First-principles data

We ran SevenNet-0 (machine-learned potential) on AuCa2P2Pt (No. 187) (remark: without LO-TO splitting) and found that its maximum zone-center phonon frequency (no LO-TO splitting) is 298 cm-1.
We ran PBEsol on SrPtGe3 (I4mm) (at 5 GPa) (remark: without LO-TO splitting) and found that its maximum zone-center phonon frequency (no LO-TO splitting) is 252 cm-1.